Computed values

At the PBEsol+D3 level, Cd₆Se₅S (P31m) shows an energy of mixing from CdSe and CdS in the P63mc structure of 0.842 meV/atom.
At the LDA level, Cd2SeS (Cm) (remark: doubtful: it includes the strain energy of another functional's geometry) shows an energy of mixing from CdSe and CdS in the P63mc structure of 2.729 meV/atom.
At the LDA level, Cd₆SeS₅ (P31m) (remark: doubtful: it includes the strain energy of another functional's geometry) shows an energy of mixing from CdSe and CdS in the P63mc structure of 1.896 meV/atom.